Calculated properties

1. thermal molybdenum ALD on Mo(321) with allyl(cyclopentadienyl)molybdenum dicarbonyl followed by H$_2$, doses: 10 Pa for 2 s then 100 Pa for 10 s, with 5 s purges: a mean-field microkinetic model on optB88-vdW//rev-vdW-DF2 (worse than guessing on published processes) (remark: this model missed its lab check; every site acts as a step edge in the model; the precursor already loosens a ligand as it lands; the model has no sink for the precursor's carbon, so any that stays limits growth; saturation is unsure, as dense layers rebuild the surface; no growth of Mo, with solid C favoured; that may be false, as this functional puts deposition too far uphill) net Mo gain per ALD cycle at a substrate temperature of 400 °C 0.065 atoms/nm²